Simulation summary

Crystal, Symmetry, Case, Functional, Theoretical band gap E_g [eV], experiment
C16Ca3Mg5, Fmmm, -, r²SCAN0, 4.21, -
Mg2S2SeZn(110) slab, Cmc2_1, 18.0 Å film, r2SCAN, 3.48, -
SSeZr(010) slab, Pnma, 7.7 Å film, r2SCAN, 1.20, "SSeZr (P-3m1): band gap = 1.46 eV (single crystal, n-type, approximate)"
Co4NiPt5, P4/mmm, -, HSE06, 0.00, -